crystal  space group  system  theory  remark  result
Cu2GaAlO4  P-3m1  -  GGA-PBEsol  -  shear modulus (Hill average) 70.71 GPa; Young's modulus (Hill average) 186.8 GPa; elastic constant C11 267.8 GPa; elastic constant C12 82.45 GPa; elastic constant C13 102.6 GPa
Ga3AlO6 (gallium aluminum oxide)  R3  -1% biaxial strain parallel to (0001)  GGA-PBE  -  lattice constant a 4.951 Å; lattice constant c 13.59 Å; density 5.736 g/cm³; mean distance to the nearest neighbour 1.916 Å; shortest distance from Al to its first shell of neighbours 1.888 Å; longest distance from Al to its first shell of neighbours 1.980 Å
GdYN2 (gadolinium yttrium nitride)  P-6m2  under 15 GPa  r²SCAN  -  net magnetic moment 1.75 μB/atom
Ti2Ta2NbCo5 intermetallic  P4/mmm  -1.5% biaxial strain parallel to (110)  vdW-DF  doubtful  energy relative to the unstrained cell 3.749 meV/atom